Simulation summary

tetragonal Sr-Au-Zn-Ga compound SrAuZnGa<sub>2</sub> (I-4m2), neutral Ga vacancy defect, 25-atom host supercell by BEEF-vdW => electronic density of states near the Fermi level (within about 0.4 eV) 0.459 states/eV per atom
tetragonal Ca<sub>8</sub>As<sub>5</sub>P (I-4), neutral As interstitial, 28-atom host supercell by MS-PBEl => electronic density of states near the Fermi level (within about 0.4 eV) 0.224 states/eV per atom